DFT results

According to PBE+D3, monoclinic K2Na3Ag3Se4 (Cm, No. 8) (remark: doubtful: it includes the strain energy of another functional's geometry) has a ΔH_mix relative to KAg3Se2 (C2/m) and KNa3Se2 (C2/m) of -20.45 meV atom⁻¹.